formula	space group	theory	formation enthalpy [eV atom⁻¹]
GeSiO4	#4	SevenNet-0 (machine-learned potential)	-2.2